DFT results

1. cubic BeSe (F-43m, No. 216), stretched along [100], otherwise unconstrained: DFT (r2SCAN) volume change at 1% tensile strain 0.4 %, volume change at 2.5% tensile strain 1.1 %, volume change at 5% tensile strain 2.4 %, volume change at 7.5% tensile strain 3.7 %, volume change at 10% tensile strain 5.2 %, volume change at 12.5% tensile strain 6.7 %
2. TiAl3 (I4/mmm), D022 structure, in shear on (001) along [010], other stresses relaxed: DFT (r2SCAN) volume strain ε_V under 21% applied shear strain 3.9 %, volume strain ε_V under 22.8% applied shear strain 4.4 %, volume strain ε_V under 23.6% applied shear strain 4.6 %, volume strain ε_V under 24.1% applied shear strain 4.7 %
3. cubic RuSi (Pm-3m, No. 221), biaxial tension, ε_xx = ε_yy, σ_zz = 0, z ⊥ (110): DFT (r2SCAN) (remark: run without spin, though a magnetic state lies lower at the highest stress) ΔV/V_0 at 0.8% biaxial strain 0.8 %, ΔV/V_0 at 2% biaxial strain 2.1 %, ΔV/V_0 at 4% biaxial strain 4.5 %
4. cubic ScAl3 (Pm-3m, No. 221), L1_2, strain applied along the (110) plane normal, no lateral relaxation: DFT (r2SCAN) (remark: past the first instability in r2SCAN) volume change at 24% tensile strain 24.0 %, volume change at 27% tensile strain 27.0 %, volume change at 30% tensile strain 30.0 %, volume change at 33% tensile strain 33.0 %, volume change at 36% tensile strain 36.0 %, volume change at 39% tensile strain 39.0 %